Crystal & Symmetry & Case & observed & Method & Remark & Result \\
\hline
Br3 Cl3 Ti2 & Amm2, No. 38 & - & - & r2SCAN+D3(BJ) & - & onset of strong absorption (10 per μm) 1.141 eV; reflectance at 589 nm 11.92 %; refractive index at 589 nm 2.030; extinction coefficient at 589 nm 0.196; refractive index at 193 nm 1.599; extinction coefficient at 193 nm 1.060 \\
BaPbAl4Se4Te4 & C222 & on the lattice of BaCaAl4Se4Te4 & - & DFT (PBEsol) & - & onset of strong absorption (10 per μm) 2.444 eV; reflectance at 589 nm 33.03 %; refractive index at 589 nm 3.701; extinction coefficient at 589 nm 0.056; refractive index at 193 nm 1.488; extinction coefficient at 193 nm 2.170 \\
coesite (silica) & C2/c, No. 15 & under biaxial strain of -2% in the (100) plane & unstrained SiO2 (moganite, C2/c): refractive index 1.52 (at 589 nm, mean index) & evGW0@r2SCAN & - & onset of strong absorption (10 per μm) 10.98 eV; reflectance at 589 nm 4.134 %; refractive index at 589 nm 1.510; extinction coefficient at 589 nm 0.000; refractive index at 193 nm 1.577; extinction coefficient at 193 nm 0.000 \\
I1 P1 Pb1 Sr1 & Pmm2, No. 25 & - & - & rVV10 & - & onset of strong absorption (10 per μm) 1.446 eV; reflectance at 589 nm 28.28 %; refractive index at 589 nm 3.059; extinction coefficient at 589 nm 0.766; refractive index at 193 nm 1.115; extinction coefficient at 193 nm 1.144 \\
K1 Na1 Po1 & P4/nmm, No. 129 & - & - & DFT (r2SCAN) & - & onset of strong absorption (10 per μm) 3.011 eV; reflectance at 589 nm 18.07 %; refractive index at 589 nm 2.465; extinction coefficient at 589 nm 0.171; refractive index at 193 nm 1.203; extinction coefficient at 193 nm 1.530 \\
La2 Li1 O6 Ru1 & P21/c, No. 14 & under biaxial strain of +2.4% in the (001) plane & - & DFT (r2SCAN) & - & onset of strong absorption (10 per μm) 2.344 eV; reflectance at 589 nm 24.48 %; refractive index at 589 nm 2.954; extinction coefficient at 589 nm 0.111; refractive index at 193 nm 2.245; extinction coefficient at 193 nm 1.131 \\
nickel germanate (Ni2GeO4) & Fd-3m, No. 227 & under 7.5 GPa & - & mBEEF & - & onset of strong absorption (10 per μm) 2.960 eV; reflectance at 589 nm 14.81 %; refractive index at 589 nm 2.251; extinction coefficient at 589 nm 0.000; refractive index at 193 nm 2.096; extinction coefficient at 193 nm 0.849 \\
Cd1 S1 Se1 Zn1 & P63mc, No. 186 & - & - & DFT (r2SCAN) & - & onset of strong absorption (10 per μm) 3.194 eV; reflectance at 589 nm 20.39 %; refractive index at 589 nm 2.634; extinction coefficient at 589 nm 0.170; refractive index at 193 nm 2.303; extinction coefficient at 193 nm 1.768 \\
Ge3 Pb1 Te4 & Pm, No. 6 & - & - & GW (G0W0@r2SCAN) & doubtful: the cells may differ in a second way, such as a distortion that only some of them made, so their differences needn't come from the stated change & onset of strong absorption (10 per μm) 1.214 eV; reflectance at 589 nm 55.24 %; refractive index at 589 nm 5.230; extinction coefficient at 589 nm 2.815; refractive index at 193 nm 0.835; extinction coefficient at 193 nm 1.994 \\
Na1 S1 Se1 Y1 & R3m, No. 160 & applied [0001]–[1-100] shear of +4.5% & - & DFT-LDA & - & onset of strong absorption (10 per μm) 2.769 eV; reflectance at 589 nm 24.01 %; refractive index at 589 nm 2.922; extinction coefficient at 589 nm 0.000; refractive index at 193 nm 2.056; extinction coefficient at 193 nm 2.062 \\
Br6 Cs2 Hg1 Pd1 & I4/mmm, No. 139 & - & - & DFT (r2SCAN) & - & onset of strong absorption (10 per μm) 1.453 eV; refractive index at 589 nm 2.362; refractive index at 193 nm 1.978; extinction coefficient at 193 nm 0.616 \\
Hg1 S1 Si1 & P3m1, No. 156 & - & - & r2SCAN+rVV10 & - & onset of strong absorption (10 per μm) 1.186 eV; reflectance at 589 nm 41.81 %; refractive index at 589 nm 3.357; extinction coefficient at 589 nm 2.023; refractive index at 193 nm 1.643; extinction coefficient at 193 nm 1.913 \\